First-principles data

compound  case  functional  remark  share of the named motion in the band [%]
hydroxylated (1̄11) surface of monoclinic HfO₂ with 2.3 terminal OH/nm² and 2.3 bridging OH/nm²  band of the rock of CH2 bonded to C and Zn (one mode per cell) at the reacting site after the step O-H* + ZnEt2 → O-ZnEt* + C2H6, slab model with a cell area of 1.3 nm²  r²SCAN+rVV10  the product may have lower forms  58
bare AlN(10-10)  band of the rock of CH3 bonded to Al and Si (mixed with the rock of CH3 bonded to Si; skeletal bend at Al bonded to four N; one mode per cell) at the reacting site after the step SiMe3(NMe2) → SiMe3* + NMe2*, 0.9 nm² cell  r²SCAN+rVV10  the product may have lower forms  29